{"formula": "LaGaIrO₆", "sg": "P-31c", "xc": "r2SCAN meta-GGA", "asymptotic Curie temperature [K]": -226}
{"formula": "Ti₂TaZn₆", "sg": "P6/mmm", "xc": "r2SCAN meta-GGA", "electronic DOS at the Fermi energy [per eV per atom]": 0.55}
{"formula": "Sb₂O₂S", "sg": "P2₁/m", "xc": "HSE06 hybrid DFT", "calculated E_g [eV]": 2.97}
{"formula": "NpCoGe", "sg": "P-1", "xc": "r2SCAN meta-GGA", "magnitude of C_Q(Ge) [MHz]": 8.52, "highest Ge NQR frequency [MHz]": 1.42}